Computed values

- cubic LiIn5Se4S4 [F-43m], V_{In}⁰: r²SCAN+rVV10 (remark: unsure) change of the net moment by a vacancy 0.00 μB
- orthorhombic Ni2PtGa3 [Cmmm], H_{i}: r2SCAN meta-GGA change of the cell's net moment with one H atom added 0.00 μB
- monoclinic V3S4 (trivanadium tetrasulfide) [C2/m]: r2SCAN meta-GGA largest atomic moment 1.84 μB, magnetisation 0.00 T, lead of parallel spins over the best other order -107 meV per magnetic atom
- Ac2SbP [P63/mmc], (10-10) surface: r²SCAN+rVV10 surface energy 0.86 J/m2
- Ni6ZnGa5 [P-6m2]: r2SCAN meta-GGA shear modulus 74 GPa, Young's modulus 189 GPa
- Tl3InO6 [R3]: HSE06 hybrid DFT net moment 0.00 μB/atom
- Ru2PtAl4 [I4/mmm]: r2SCAN meta-GGA bulk modulus 202 GPa
- monoclinic La2Si2O7 (lanthanum disilicate) [C2/m]: a fit to the RPA's screening (on r²SCAN's bands) inverse range of the screening 1.38 Å⁻¹
- trigonal LiCrTe2 [P-3m1], H_{i}: r2SCAN meta-GGA binding energy of one added H atom -1.27 eV, volume that one added H atom takes up 9.5 Å³, change of the cell's net moment with one H atom added 1 μB
- orthorhombic Cd5(SH)S4Cl [Pmn21]: G0W0 from r²SCAN calculated band gap by G0W0 2.64 eV
- Ba5O(PO4)3 [P63/m]: r2SCAN meta-GGA shear modulus 29 GPa, Young's modulus 76 GPa
- rhombohedral TlIn3(BO3)4 [R-3c]: r²SCAN+rVV10 net moment 0.00 μB/atom